Simulation summary

* Ti at the Σ11 (113)[1-10] symmetric tilt grain boundary in bcc Mo, substituting for Mo, 3.04 solute atoms per nm²: LAK + Landauer transport (remark: the same calculation in r2SCAN missed its lab check on pure metals' clean boundaries; may not be converged) impurity-induced excess boundary resistance (resistance × area) -0.040 fΩ m², specific resistance 0.870 fΩ m², mean probability of electron backscattering at the interface 50.6 %, Landauer conductance per unit cross-sectional area 0.5814 ×10¹⁵ S/m²